First-principles data

| Crystal | Symmetry | Case | Functional | Remark | Result |
|---|---|---|---|---|---|
| Hg3AsSe3SI | No. 186 | - | GGA-PBE | - | a-axis lattice constant 7.809 angstrom; lattice constant c 10.96 angstrom |
| TaV | Cmmm | (100) surface, 4.8 Å film | DFT-LDA | doubtful: it includes the strain energy of another functional's geometry | E_surf 2.67 J/m2 |
| CaAl2Ge2 | No. 164 | zinc at the aluminum position (ZnAl), 1 in every 12 substituted | GGA-PBE | - | a-axis lattice constant 4.203 angstrom; lattice constant c 7.200 angstrom; average nearest-neighbor distance at the 4-coordinate dopant site 2.602 angstrom; volume change per atom -0.099 % |
| Te2GeO6 | No. 14 | (010) surface, 13.8 Å thick layer | r²SCAN | - | valence band maximum below the vacuum level 7.05 eV |